Within MACE-MPA-0 (machine-learned potential), TaHfSi2 [R-3m] is found to have a formation energy per atom of -0.36 eV atom⁻¹.
Within GGA-PBE, Ge2 Pd2 Pt1 Zr1 [P2/m] is found to have a formation energy per atom of -0.51 eV atom⁻¹.